Computed values

aqueous-phase [Co(NO3)2(H2O)3], octahedral, quartet, ligand bound by 3 O; ligand, in any protonation state: nitrate by ωB97M-V/SMD//B3LYP-D4 with 12 explicit outer waters → total IAO charge on the outer water molecules 0.21 e
the Σ3 (112)[1-10] symmetric tilt grain boundary in bcc Fe by r²SCAN (remark: not checked against measurements) → bulk work of separation W_sep for the same planes as the GB 5.14 J m⁻²
InGaZnO4 (amorphous, quench rate = 270 K/ps), O atom (neighbours Ga at 1.85 Å (which has 4 O), Ga at 1.89 Å (4 O), In at 2.09 Å (5 O)), quenched structure 6, no defects by HSE06 ΔSCF on r2SCAN geometries (remark: not checked against measurements; a learned potential made the glass) → core-electron binding energy shift ΔCEBE of O 1s from the O mean in the defect-free film 0.45 eV
B-Nb2O5 [C2/c], interstitial B by DD-RSH-CAM (remark: a lower state may be missing; this method missed its lab check) → transition level ε(+3/+2) measured from the VBM 3.88 eV, transition level ε(+3/+2) measured down from the CBM 1.09 eV, transition level ε(+2/+1) measured from the VBM 4.25 eV, transition level ε(+2/+1) measured down from the CBM 0.71 eV
vinyltrimethylsilane adsorbed on hydroxylated α-Al2O3(0001), with 15.3 bridging OH per nm², molecular adsorption, coverage 0.73 nm⁻² by RPBE-D3//r2SCAN+rVV10 (remark: not checked against measurements) → binding energy to the surface (negative if bound) -0.66 eV
reaction 11 Al(C2H5)3(g) + [RuCl4]2(g) → Ru2Al3(s) + 8 Al(C2H5)2Cl(g) + 17/2 C2H4(g) + 17/2 C2H6(g) by ωB97M(2) with measured sublimation enthalpies and rev-vdW-DF2's formation energy of the solid (remark: the same calculation in ωB97M-V missed its lab check) → enthalpy of reaction at 298 K -16.02 eV
α-quartz silica [P3221, trigonal], nitrogen incorporated on the oxygen sublattice neighboring fluorine in an interstitial position (N_O–F_i), charge 0, atom: N with 1 F at 1.45 Å and 2 Si at 1.71 Å, part of the defect by PBEsol ΔSCF on r2SCAN geometries (remark: such values missed their lab check) → N 1s core-level shift with respect to N_O in the -1 charge state 5.39 eV
2H-aluminum nitride, interstitial antimony (Sb_i) diffusion, path: the lowest for long-range travel within one plane, charge -1 by GGA-PBEsol (remark: depends on the cell's size; not checked against measurements) → activation energy for migration 2.24 eV
hcp Ru(0001) with a H coverage of 7.9 atoms/nm², randomly deposited and annealed, averaged over 2 configurations, surface cell area 101 Å² by r²SCAN → mean interatomic distance of bonded Ru–H pairs linking added atoms and substrate 1.89 Å
silicon (Si) [Fd-3m, cubic], under [111] uniaxial compressive stress by r²SCAN → Si–Si bond length (most elongated bond, 20% compressive strain) 2.335 Å, Si–Si bond length (most elongated bond, 21% compressive strain) 2.339 Å, Si–Si bond length (most elongated bond, 22% compressive strain) 2.344 Å
LaMgAg [P-62m, hexagonal], r²SCAN geometry by LAK + Boltzmann transport with a constant mean free path (remark: not checked against measurements) → orbital magnetoresistance with the field perpendicular to the current (three-axis average, field × mean free path = 100 T nm) 2.2 %, orbital magnetoresistance with the field perpendicular to the current (three-axis average, field × mean free path = 1000 T nm) 64 %, orbital LMR at B × MFP = 100 T nm (mean of three axes) 1.2 %, orbital LMR at B × MFP = 1000 T nm (mean of three axes) 24 %
cobalt aluminide (CoAl) [Pm-3m, cubic], interstitial sulfur (S_i) diffusion, P_H2S = P_H2 = 1 bar, hypothetical dilute solution with compound formation suppressed by PBEsol + harmonic transition-state theory on rescaled r2SCAN geometries and vibrations (remark: not checked against measurements; run without spin, though r2SCAN would give the crystal moments; the small cell strains the interstitial, raising its energy; the small cell strains the saddle, raising its energy) → log₁₀ of the permeability Φ (atoms m⁻¹ s⁻¹) at 100 °C -59.4, log₁₀ of the permeability Φ (atoms m⁻¹ s⁻¹) at 400 °C -24.1, log₁₀ of the permeability Φ (atoms m⁻¹ s⁻¹) at 800 °C -7.6
H/Ge(001)-(2×1), H-covered everywhere but the reaction site, reaction SiH2Cl2(g) → SiH2Cl* + Cl* (dissociative adsorption) at the two atoms of one dimer (bare Ge and bare Ge), surface supercell of 2.56 nm² by r2SCAN+rVV10 → d(Si–Ge) at the TS (bond formed) 2.64 Å, d(Cl–Ge) at the TS (bond formed) 2.41 Å, d(Si–Cl) at the TS (bond cleaved) 2.31 Å, lower bound on the magnitude of the imaginary frequency at the transition state 82 1/cm
SiH2(NEt2)2 adsorbed on Si0.5Ge0.5(100)-(2×1), with one H on each dimer atom, molecular adsorption, coverage 0.41 nm⁻² by ωB97M-V//r2SCAN+rVV10 (remark: not checked against measurements; one random arrangement of the alloy) → binding energy to the surface (negative if bound) -0.76 eV
HfO2/SiO2 on Si0.75Ge0.25(001) strained to Si, Si atom (bonded to 4 Si at 2.36 to 2.37 Å; 7.3 Å into the Si0.75Ge0.25 from the Si0.75Ge0.25/SiO2 interface at the channel's lower face) in a stack by HSE (remark: one small model of the interface; the alloy is an ordered stand-in) → ground-state Si partial charge from intrinsic atomic orbitals 0.00 e
wurtzite cadmium sulfide [P63mc, hexagonal], zirconium incorporated on the cadmium sublattice (Zr_Cd) by DD-RSH-CAM (remark: less sure for a partly filled d or f shell) → transition level ε(+2/+1) measured from the VBM 2.22 eV, transition level ε(+2/+1) measured down from the CBM 0.59 eV